Crystal & Symmetry & System & Theory & Result \\
\hline
ScPd$_{2}$Zn intermetallic & P4/mmm & - & r2SCAN & resistivity times mean free path, ρλ (in the basal plane) 18.55 10⁻¹⁶ Ω m²; resistivity times mean free path, ρλ (along c) 7.264 10⁻¹⁶ Ω m² \\
tantalum ruthenium silicide TaRu$_{2}$Si & P4/mmm & cell parameters taken from WRu$_{2}$Si & PBEsol & resistivity times mean free path, ρλ (in the basal plane) 5.687 10⁻¹⁶ Ω m²; resistivity times mean free path, ρλ (along c) 12.34 10⁻¹⁶ Ω m² \\
hafnium oxide Hf$_{2}$O & P-3m1 & cell parameters taken from Ti$_{2}$O & PBEsol & resistivity times mean free path, ρλ (in the basal plane) 22.30 10⁻¹⁶ Ω m²; resistivity times mean free path, ρλ (along c) 9.758 10⁻¹⁶ Ω m² \\
Pd & - & under uniaxial strain of +1.6% in the [111] direction & r2SCAN-L & resistivity times mean free path, ρλ (in the basal plane) 4.252 10⁻¹⁶ Ω m²; resistivity times mean free path, ρλ (along c) 5.172 10⁻¹⁶ Ω m²; energy relative to the unstrained cell 0.867 meV/atom; uniaxial stress, positive in tension 2.472 GPa \\
CaCu$_{2}$Sn intermetallic & P4/mmm & cell parameters taken from CaPd$_{2}$Sn & PBEsol & resistivity times mean free path, ρλ (in the basal plane) 10.99 10⁻¹⁶ Ω m²; resistivity times mean free path, ρλ (along c) 6.182 10⁻¹⁶ Ω m² \\
PtAu & P4/nmm & - & PBEsol & resistivity times mean free path, ρλ (in the basal plane) 6.947 10⁻¹⁶ Ω m²; resistivity times mean free path, ρλ (along c) 11.01 10⁻¹⁶ Ω m²; energy relative to the CuPt type structure 3.54 meV/atom \\
CoPdGe$_{2}$Si$_{2}$ & R-3m & - & PBEsol & resistivity times mean free path, ρλ (in the basal plane) 15.77 10⁻¹⁶ Ω m²; resistivity times mean free path, ρλ (along c) 21.66 10⁻¹⁶ Ω m²; Poisson's ratio (Hill average) 0.393; longitudinal speed of sound in a polycrystal 5.217 km/s; transverse speed of sound in a polycrystal 2.194 km/s; elastic Debye temperature 299.3 K \\
CaPd$_{2}$Sn intermetallic & R-3m & - & r2SCAN & resistivity times mean free path, ρλ (in the basal plane) 9.077 10⁻¹⁶ Ω m²; resistivity times mean free path, ρλ (along c) 16.63 10⁻¹⁶ Ω m² \\